DFT results

Task: estimate the PBEsol ΔSCF on r2SCAN+rVV10 geometries result for a surface Hf atom (bonded to 4 O, and to 3 F of the adsorbate; 0.8 Å below the adsorbate-free surface's top heavy atom) beside reacted MoF6 (split into F4Mo (on Hf and O) and 2 × F (on Hf)) on HfO2(001) (monoclinic, clean surface) (adsorbate coverage of 0.95 per nm²) (remark: its lab check passed, but had no case like this; the surface is metastable, as it has a lower form; its calibration, in a metal, may not carry over; other products may be lower; less sure for a transition metal in a compound).
Answer: core-level Hf 4f7/2 binding energy (from the vacuum level of the adsorbate-free surface, calibrated to one measured line) 22.06 eV